| Formula | Symmetry | Case | Method | Remark | Result |
|---|---|---|---|---|---|
| Mg2ZnO3 | Immm | -1% biaxial strain in the (010) plane | DFT-PBE | - | lattice parameter a 2.999 angstrom; length of lattice vector b 4.312 angstrom; cell length c 8.982 angstrom; density 4.632 g/cm³; average nearest-neighbor distance ⟨d_NN⟩ 2.107 angstrom; shortest O–neighbor distance in the first coordination shell 2.096 angstrom |
| tetragonal strontium ruthenium niobium oxide Sr2RuNbO6 | I4/m, tetragonal | -1.5% biaxial strain in (001), no Poisson relaxation | rSCAN | - | near-Fermi-level density of states (DOS, window half-width ≈ 0.2 eV) 0.298 states/eV per atom; spin polarisation near the Fermi level -99.79 %; maximum site-projected spin moment 0.817 Bohr magnetons |
| orthorhombic zirconium titanium nickel silicide ZrTi2NiSi4 | Pmm2, orthorhombic | - | DFT-PBE | - | near-Fermi-level density of states (DOS, window half-width ≈ 0.2 eV) 0.658 states/eV per atom |
| cubic intermetallic NiPt | Pm-3m, cubic | - | DFT-PBE | - | near-Fermi-level density of states (DOS, window half-width ≈ 0.2 eV) 1.728 states/eV per atom; ⟨v_F⟩ 3.130 10⁵ m/s; structural energy difference relative to the P2 form 48.19 meV/atom |
| cubic ruthenium manganese cobalt silicide RuMnCoSi | F-43m, cubic | - | DFT-r2SCAN | - | near-Fermi-level density of states (DOS, window half-width ≈ 0.2 eV) 0.444 states/eV per atom; ⟨v_F⟩ 1.866 10⁵ m/s; spin polarisation near the Fermi level 85.20 %; maximum site-projected spin moment 3.102 Bohr magnetons |
| tetragonal Li4SrS2Br2 | P4/mmm, tetragonal | - | DFT-PBE | without LO-TO splitting | ω_max(Γ) 456 1/cm |
| LaHfNO2 | Pmma | at 6 GPa | DFT-PBEsol | - | direction-averaged hole mass m_h (harmonic mean) 0.570 m_0 |
| rhombohedral CuAlC2O6 | R-3, rhombohedral | ε_biax = -0.75% in the (0001) plane | DFT-PBEsol | - | (0001) out-of-plane strain 0.753 % |